Calculated properties

Compound	Case	Method	Remark	per-cell infrared absorption intensity summed over x and y in the surface plane [km/mol]
(101) surface of α-cristobalite SiO2 with 4.9 Q³ silanols/nm²	band of the O-H stretch of OH bonded to Hf (the 3rd highest in wavenumber of 3 such; one mode per cell) at the reacting site before the step Hf-O-H* + TiCl4 → Hf-O-TiCl3* + HCl (earlier: HfCl4 binds at O-H and loses Cl as HCl, then H2O replaces the grafted group's Cl with OH, releasing HCl (three times)), 1.6 nm² per periodic cell	DFT-PBEsol	not checked against measurements; rough, from few k-points	51